First-principles data

When cubic Na3SbSe4 (I-43m) is calculated with hybrid DFT (HSE06), the calculated bandgap is 1.93 eV. We ran DFT (r2SCAN) on KCd(NO2)3 (R3) and found that its calculated bandgap is 2.68 eV.